Calculated properties

Calculations on a 4-layer stack of H-MoTe2 in AbA BcB CaC AbA stacking (site order: bottom to top, uppercase = anion) with rev-vdW-DF2 with spin-orbit coupling (remark: not checked against measurements) yield a share of the CBM partial charge density in layer 1 from the bottom of 34 %, a share of the CBM partial charge density in layer 2 from the bottom of 42 %, a share of the CBM partial charge density in layer 3 from the bottom of 20 % and a share of the CBM partial charge density in layer 4 from the bottom of 5 %.
Calculations on a MoS₂ multilayer made of 4 monolayers ordered AbA, BaB, AcA, CaC from bottom to top (site order: bottom to top, uppercase = anion) with HSE06 on r²SCAN+rVV10 geometries (remark: not checked against measurements) yield a share of the CBM partial charge density in layer 1 from the bottom of 0.00 %, a share of the CBM partial charge density in layer 2 from the bottom of 100 %, a share of the CBM partial charge density in layer 3 from the bottom of 0.00 % and a share of the CBM partial charge density in layer 4 from the bottom of 0.00 %.